Calculated properties

Formula & Symmetry & Case & Functional & Remark & Result \\
\hline
an O vacancy near the interface of amorphous Al2O3 on amorphous InGaZnO4 & - & 0.6 Å into the amorphous Al2O3 from interface 1, total charge 0, reaction: the O vacancy + H2 → 2 H on its cations & r²SCAN & one path at one site in one model; may include a change elsewhere in the stack; its electrons have left the vacancy; only H's modes are counted, with one too many at the saddle; not checked against measurements & ΔE_ZPE‡ (forward, H) -0.045 eV; ΔZPE of the forward barrier for D -0.032 eV; zero-point correction to the reverse barrier with hydrogen -0.073 eV; change in reverse barrier height due to zero-point energy, D case -0.052 eV; ΔE_ZPE (reaction, H) 0.028 eV; zero-point energy correction to the reaction energy, with deuterium 0.020 eV \\
clean (11-20) surface of GaN & - & reaction Zn (adatom) + Ga (top layer) → Zn (top layer) + Ga (adatom) (incorporation of an adatom), 1.14 nm² surface cell & rev-vdW-DF2//r²SCAN+rVV10 & not checked against measurements & energy change on incorporation (negative if favorable) 0.25 eV \\
the gas-phase dissociation GaMe(iBu) → Ga(iBu) + CH3 & - & - & r²SCAN-D4//ωB97X-D3(BJ) & not checked against measurements & bond cleavage energy at 0 K 1.51 eV \\
vacant O site near the boundary between non-crystalline SiO2 and non-crystalline InGaZnO4 & - & z = 4.3 Å into a-SiO2 (z = 0 at interface 2), bonding neighbors: 2 Si & TASK & one site in one model; one charge is only metastable; includes a wider rearrangement of the stack; not converged with the cell's size; the same calculation in HSE06 missed its lab check & thermodynamic transition level ε(+2/+1) relative to the valence band maximum of amorphous InGaZnO4 3.93 eV \\
amorphous 2:2:1 indium-gallium-zinc oxide & - & In atom (bonded to 7 O; to 6 O without the defect; 2.81 Å from the defect) at interstitial H (charge -1; as a hydroxyl; nearest metals Zn at 2.4 Å, In at 2.7 Å, In at 2.8 Å, Ga at 2.9 Å and In at 3.1 Å) & r²SCAN & such values missed their lab check, which had only other elements; a learned potential made the glass; metals trap two of the electrons, and in HSE06 such forms are almost never as stable as charge +1 & ¹¹⁵In NMR quadrupolar coupling parameter C_Q 159 MHz; EFG asymmetry parameter η 0.62 \\
gaseous LiI⁻ & - & doublet, anion of: lithium iodide & ωB97X-D3(BJ) & - & interatomic distance d(Li-I) 2.512 Å \\
CH3C(O)2CHC(CH3)O* dissociation into CH3C(CH)O* and CH3C(O)O* on Ir(211) & - & - & rev-vdW-DF2 & this method missed its lab check & barrier height from the adsorbed reactant to the transition state 0.29 eV \\
a-HfO2 with OH coverage of 6.7 nm⁻² & - & surface Hf atom (bonded to 6 O, and to O of the adsorbate; 3.3 Å below the adsorbate-free surface's top heavy atom; one of 2 alike) beside intact adsorbed hexafluoroacetylacetone (enol), surface concentration Γ = 0.84 nm⁻² & r²SCAN ΔSCF on r²SCAN+rVV10 geometries & its lab check passed, but had no case like this; one small patch, and a learned potential made the glass; its calibration, in a metal, may not carry over; at best metastable, as a reacted form is lower; a bond of the surface opens; less sure for a transition metal in a compound & Hf 4f7/2 XPS binding energy referred to the vacuum level of the surface before adsorption and calibrated to a single measured peak 21.01 eV \\
hydroxyl-covered monoclinic ZrO2(-111) with a bridging OH density of 4.5 × 10¹⁴ cm⁻² & - & surface Zr atom (bonded to 6 O, and to N of the adsorbate; 1.5 Å below the adsorbate-free surface's top heavy atom; one of 2 alike) beside the adsorbed product of the step O-H* + Zr(NEtMe)4 → O-Zr(NEtMe)3* + HNEtMe, surface concentration Γ = 0.75 nm⁻² & r²SCAN ΔSCF on r²SCAN+rVV10 geometries & its lab check passed, but had no case like this; its calibration, in a metal, may not carry over; the product may have lower forms; less sure for a transition metal in a compound & Zr 3d5/2 XPS binding energy referred to the vacuum level of the surface before adsorption and calibrated to a single measured peak 186.07 eV \\
gaseous HfF2(NH2) & - & name: amidodifluorohafnium & binary-encounter-Bethe (BEB) theory on Hartree-Fock orbitals with an ωB97M-V threshold & not checked against measurements; Hartree-Fock's electronic state may differ from DFT's & total electron-impact ionization cross section at 8 eV 0.100 Å²; total electron-impact ionization cross section at 10 eV 0.435 Å²; total electron-impact ionization cross section at 12 eV 0.779 Å²; total electron-impact ionization cross section at 15 eV 1.38 Å²; total electron-impact ionization cross section at 20 eV 2.72 Å²; total electron-impact ionization cross section at 30 eV 5.11 Å² \\
wurtzite Al0.67Sc0.33N with Lu on 12.5% of the cation sites & - & stress-free, one quasi-random Al26Sc16Lu6N48 cell & HSE & this method missed its lab check & calculated band-gap energy (counting any defect levels) 4.30 eV \\
hydroxylated α-Al2O3(0001) surface (15.3 bridging OH nm⁻²) & - & reaction O-SiMe3* + ZnEt2 → O-ZnEt* + SiMe3Et (inhibitor's displacement; following O-H* + SiMe3(NMe2) → O-SiMe3* + HNMe2; the grafted Si is bonded to one O of the surface), 1.37 nm² surface cell & HSE06-D3(BJ)//r²SCAN+rVV10 & not checked against measurements & reactant adsorption energy (negative if bound) -0.93 eV; ΔE_rxn from the separated reactants to the separated products -0.07 eV; reaction energy from separated reactants to separated products, best site found -0.38 eV; ΔE_rxn from the separated reactants to the adsorbed products, prior to desorption -0.73 eV; ΔE_des of the gaseous product 0.66 eV \\
reaction of HF with Si(OH)3(OSiF3) in water to give SiF4 and Si(OH)4 & - & un-ionized molecules at 1 M in pure water, without explicit solvation & r²SCAN-D4/SMD//B3LYP-D4 & checked against only a few measurements; the continuum hydrates HF too weakly & ΔG_rxn at 25 °C -15.7 kJ/mol \\
detachment of a C atom from a C6* chain to give CCCCC* + C* on Al3Ti(110) with Al termination & - & chain-C6: a chain of bare carbon atoms & harmonic transition-state theory on RPBE//rev-vdW-DF2 & the barrier may be too low, as DFT didn't follow the whole path & log10 of the forward rate constant in s⁻¹ at 200 °C -1.1; log10 of the forward rate constant in s⁻¹ at 300 °C 1.3; log10 of the forward rate constant in s⁻¹ at 400 °C 3.1; log10(k_rev/s⁻¹) at 300 °C, per site at unit coverages 5.8 \\
amorphous 4:2:3 indium-gallium-zinc oxide & - & Ga atom (bonded to 4 O; 3.02 Å from the defect) at an O vacancy (charge 0; the missing O was bonded to 3 In; nearest metals In at 1.6 Å, In at 2.0 Å, In at 2.2 Å, Ga at 3.0 Å and Zn at 3.2 Å) & r²SCAN & such values missed their lab check; a learned potential made the glass & quadrupole interaction constant C_Q of the ⁷¹Ga nucleus 9.5 MHz; EFG asymmetry parameter η 0.56 \\
amorphous In-Ga-Zn oxide (In:Ga:Zn = 1:3:6) & - & Zn atom (bonded to 4 O; 2.70 Å from the defect) at an O vacancy holding one H (charge +1; as H on metal; the missing O was bonded to 1 Ga and 3 Zn; nearest metals Ga at 1.7 Å, Zn at 2.1 Å, Zn at 2.4 Å, Zn at 2.8 Å and Zn at 3.3 Å) & r²SCAN & such values missed their lab check; a learned potential made the glass & ⁶⁷Zn quadrupole coupling constant (C_Q) 18.3 MHz; EFG asymmetry parameter η 0.68 \\
AlCl3 on Rh(211) & - & - & detailed balance with unit sticking on r²SCAN+rVV10//rev-vdW-DF2 & the same calculation in rev-vdW-DF2 missed its lab check on binding energies; some starts fell apart, so it may be short-lived; the slab's lower magnetic state isn't used & desorption rate constant at 200 °C, log10(k/s⁻¹) -20.4; desorption rate constant at 300 °C, log10(k/s⁻¹) -14.0; desorption rate constant at 400 °C, log10(k/s⁻¹) -9.6 \\
amorphous In-Ga-Zn oxide (In:Ga:Zn = 2:1:3) & - & In atom (bonded to 6 O; 3.82 Å from the defect) at an O vacancy holding two H (charge +2; as one H on metal and a hydroxyl; the missing O was bonded to 1 In and 2 Zn; nearest metals Zn at 1.9 Å, In at 2.2 Å, Zn at 2.4 Å, In at 3.1 Å and Zn at 3.6 Å) & r²SCAN & not checked against measurements; a learned potential made the glass; without the cell's charged background, about 0.2 eV higher per unit of positive charge; with the core hole its sign may differ & ΔEB(In 1s, initial state) with respect to the pristine-film In average 0.07 eV; defect-induced initial-state shift in the In 1s binding energy of the same atom 0.07 eV \\
amorphous Si3N4 with surface densities of 4.3 NH2 and 4.3 NH per nm² & - & reaction [C2H3O2]* + Ru(chd)(CO)3 → [C2H3O2]Ru(chd)(CO)2* + CO (Ru(chd)(CO)3 = tricarbonyl(1,3-cyclohexadiene)ruthenium) at a full inhibitor layer of acetic acid (bound by AcOH + NH2* → C2H3O2* + NH3; 4.3 per nm²), less one molecule per cell,, 1.16 nm² supercell & ωB97M-V//r²SCAN+rVV10 & not checked against measurements; from a constrained structure, not a true saddle; its edge-sharing tetrahedra may be unusually reactive; one patch of a glass that a learned potential made; the slab has a lower form & apparent barrier (transition state vs. separated reactants) 1.09 eV; ETS − EIS, with the adsorbed state as initial state (IS) 1.98 eV \\
Mg2TiIr5B2 & #127 & r2SCAN-relaxed structure & r²SCAN + Boltzmann transport with a constant mean free path & not checked against measurements & orbital magnetoresistance with the field perpendicular to the current (three-axis average, field × mean free path = 100 T nm) 2.7 %; orbital magnetoresistance with the field perpendicular to the current (three-axis average, field × mean free path = 1000 T nm) 58 %; orbital Δρ∥/ρ0 averaged over three axes at Bℓ = 100 T·nm 1.1 %; orbital Δρ∥/ρ0 averaged over three axes at Bℓ = 1000 T·nm 20 % \\
amorphous InGaZnO4 & - & O atom (bonded to 1 Ga and 3 Zn; 2.94 Å from the defect) at an O vacancy holding one H (charge -1; as H on metal; the missing O was bonded to 1 In, 1 Ga and 1 Zn; nearest metals In at 1.6 Å, Ga at 1.7 Å, Zn at 2.5 Å, Zn at 2.7 Å and Ga at 3.7 Å) & HSE06 on r²SCAN geometries & such values missed their lab check; a learned potential made the glass; metals trap two of the electrons, and in HSE06 such forms are almost never as stable as charge +1 & oxygen-17 quadrupolar coupling C_Q -2.28 MHz \\
SiH2Br2* → SiHBr2* + H* on the Si-terminated NbSi2(10-12) surface & - & - & harmonic transition-state theory on RPBE//rev-vdW-DF2 & it probably has a faster way to split & log10(k_rev/s⁻¹) at 300 °C, per site at unit coverages 9.5; log10 of the fraction of gas-phase collisions with the surface that lead to reaction at 300 °C -3.3 \\
gas-phase dissociative ionization e⁻ + SnCl3(NHMe) → SnCl2(NHMe)⁺ + Cl + 2 e⁻ & - & - & ωB97M-V//ωB97X-D3(BJ) & not checked against measurements & thermochemical onset at 0 K 11.42 eV \\
hydroxylated anatase TiO2(001) surface (4.7 terminal OH/nm²) & - & O atom (in C4H13N2OTi; bonded to H and Ti; accepting an H bond from O) of the adsorbed product of the step O-Ti(NMe2)3* + H2O → O-Ti(NMe2)2(OH)* + HNMe2 (earlier: Ti(NMe2)4 binds at O-H and loses NMe2 as HNMe2), surface concentration Γ = 0.78 nm⁻² & r²SCAN ΔSCF on r²SCAN+rVV10 geometries & not checked against measurements; the real surface's full reconstruction is left out; the product may have lower forms & shift in O 1s core ionisation energy relative to oxygen attached to 2 H in H2O gas -2.99 eV; initial-state contribution to the oxygen 1s chemical shift from oxygen with 2 bonded hydrogen neighbours in H2O vapour 0.35 eV; final-state relaxation contribution to the O 1s chemical shift from oxygen bonded to 2 hydrogen atoms in the free H2O molecule -3.34 eV \\
gaseous CH2 & - & name: methylene & CCSD(T)//ωB97X-D3(BJ) & - & adiabatic ionization energy (AIE) 10.34 eV; EA (adiabatic) 0.63 eV \\
interstitial C near the interface of SiO2 on the polar faces of 4H-SiC & - & 2.4 Å into the 4H-SiC from interface 2, the C face, (000-1), of 4H-SiC against SiO2, bonded to 2 C at charge +2, bonded to 2 C + 2 Si at charge -2 & HSE & one site in one model; one charge is only metastable; this method missed its lab check & vertical transition level for charge -1 to -2 above the VBM of 4H-SiC 3.92 eV; reorganization energy in the final charge state, q = -1 → -2 0.65 eV; vertical transition level for charge -2 to -1 above the VBM of 4H-SiC 2.63 eV; reorganization energy in the final charge state, q = -2 → -1 0.64 eV; mass-weighted distortion ΔQ (-1/-2) 1.3 amu^½ Å \\
vacant O site near the boundary between non-crystalline Al2O3 and non-crystalline InGa3Zn2O8 & - & 0.4 Å from interface 2 in a-Al2O3, coordinated by 2 Al, 1 Ga and 1 In & HISS & one site in one model; a nearby site is lower; a lower state of another sort isn't counted; includes a wider rearrangement of the stack; not converged with the cell's size; a lower structure may be missing; the same calculation in HSE06 missed its lab check & Hubbard U of the defect level, U_eff, with q = +1 as the middle charge state -2.20 eV \\
α-cristobalite SiO2(101) with 4.9 single silanols per nm² & - & surface O atom (bonded to H and Si, and to Sn of the adsorbate; donating an H bond to O; 0.3 Å below the adsorbate-free surface's top heavy atom) beside intact adsorbed Sn(OMe)4, coverage 0.61 per nm² & HSE06 ΔSCF on r²SCAN+rVV10 geometries & its lab check passed, but had no case like this & O 1s XPS binding energy referred to the vacuum level of the surface before adsorption and calibrated to a single measured peak 538.75 eV; O 1s BE shift from the substrate signal 0.80 eV \\
Y_Hf–V_O pair at the 180° domain wall lying in the (010) plane of the polar o-phase (Pca2₁) of Hf0.5Zr0.5O2 & - & tetragonal motif retained, polar layers lined up, [001] layered cation order, net defect charge +1 e, frac. coords (0, 0, 0) and (-0.25, -0.25, 0.25) in the nonpolar parent, O site (CN 3), 53 Å² of DW per defect, DW migration via O displacement within its own cation tetrahedron & r²SCAN on r²SCAN+rVV10 geometries & not checked against measurements; the wall slides freely from some places; only estimated from the clean wall's barrier; uncorrected for its images' field, which can attract the wall & overall DW propagation barrier across the defect site (easier direction) 1.230 eV; ΔE_barrier for the DW to pass the defect, overall, harder direction 1.305 eV \\
bare Cu(111) following hydrogen adsorption, 6.1 × 10¹⁴ cm⁻² H added & - & 0.66 nm² surface cell & r²SCAN+rVV10 & this method missed its lab check on level shifts & electronic work function 4.93 eV; change in work function from the unmodified surface -0.01 eV \\
gas-phase reaction Rh(EtCp)(chd) → Rh(chd) + EtCp & - & chd: 1,3-cyclohexadiene & a collision-limit estimate on r²SCAN-D4//PBE0-D3(BJ) with Lindemann falloff & not checked against measurements; a structure keeps a stray imaginary mode & log10(k_max / s⁻¹) at 300 °C in 100 Pa N2, with k_max an upper bound on the rate constant -18.4 \\
bare NiSi(010), in the setting Pnma, whose b is the shortest axis & - & C atom (bonded to 3 H and C; one of 2 alike) of intact adsorbed acetone, coverage 0.89 per nm² & r²SCAN on r²SCAN+rVV10 geometries & the thin slab distorts; the surface is metastable, as it has a lower form & initial-state Bader charge of C (no core hole) 0.04 e; Bader charge on core-ionised C, counting the hole's positive charge -1.11 e; adsorbate Bader electron gain in the core-hole state (overstates charge transfer) 0.38; range of initial-state C 1s core-level shifts among like atoms (max − min) 0.06 eV \\